Relaxed structures from a DFT study of the reaction Ti(CH3)Cl3* → TiCl3* + CH3* on Si-terminated C54-TiSi2(111) precovered with 5.9 I per nm²

They can include metastable forms and reference structures, such as a clean host or a free molecule. Learned potentials proposed many of the starting structures, and made any amorphous part.

A slab (I8Si48Ti24), relaxed in rev-vdW-DF2 with the first 30 atoms held:
80
Lattice="11.8869 0 0 -3.2621 11.4608 0 0 0 25" pbc="T T F"
Si 0.07 2.651 6
Si 6.014 2.651 6
Si 2.945 6.471 6
Si 8.889 6.471 6
Si -0.123 10.292 6
Si 5.82 10.292 6
Si 3.042 1.896 6.934
Si 8.986 1.896 6.934
Si -0.026 5.716 6.934
Si 5.917 5.716 6.934
Si 2.849 9.536 6.934
Si 8.792 9.536 6.934
Ti 5.072 0.384 7.256
Ti 11.016 0.384 7.256
Ti 2.004 4.204 7.256
Ti 7.947 4.204 7.256
Ti -1.065 8.024 7.256
Ti 4.879 8.024 7.256
Ti -0.968 3.448 8.19
Ti 4.975 3.448 8.19
Ti 1.907 7.269 8.19
Ti 7.85 7.269 8.19
Ti -1.162 11.089 8.19
Ti 4.782 11.089 8.19
Si 1.062 1.936 8.512
Si 7.005 1.936 8.512
Si 3.937 5.757 8.512
Si 9.88 5.757 8.512
Si 0.868 9.577 8.512
Si 6.812 9.577 8.512
Si 3.976 1.23 9.432
Si 9.922 1.211 9.442
Si 0.907 5.037 9.437
Si 6.838 5.041 9.427
Si -2.17 8.847 9.441
Si 3.769 8.855 9.445
Si 2.92 3.463 9.722
Si 8.82 3.475 9.709
Si -0.185 7.286 9.711
Si 5.8 7.283 9.725
Si 2.69 11.124 9.724
Si 8.667 11.089 9.726
Si -0.012 2.718 10.494
Si 2.844 6.549 10.506
Si -0.252 10.319 10.503
Si 5.727 10.343 10.498
Si 5.94 2.671 10.639
Si 8.799 6.469 10.635
Ti 1.979 1.139 11.095
Ti 7.975 1.153 11.093
Ti -1.028 4.98 11.104
Ti 4.841 4.965 11.096
Ti 1.8 8.82 11.106
Ti 7.731 8.774 11.113
Ti 5.022 0.439 12.011
Ti 10.953 0.408 11.968
Ti 1.917 4.235 11.966
Ti 7.847 4.202 11.976
Ti -1.196 7.979 11.974
Ti 4.789 8.063 11.961
Si 3.872 2.669 12.144
Si 9.849 2.692 12.207
Si 0.842 6.533 12.239
Si 6.724 6.47 12.154
Si -2.284 10.302 12.202
Si 3.711 10.345 12.226
Si 0.316 2.445 12.836
Si 6.068 10.107 12.847
Si 0.01 10.231 12.845
Si 3.192 6.258 12.854
Si 5.9 3.103 13.242
Si 8.76 6.844 13.244
I 9.15 3.753 14.577
I 2.948 11.443 14.626
I 0.056 7.596 14.684
I 1.545 3.527 14.85
I 4.302 7.499 14.831
I 7.24 11.295 14.871
I 5.367 3.636 15.689
I 8.166 7.346 15.684
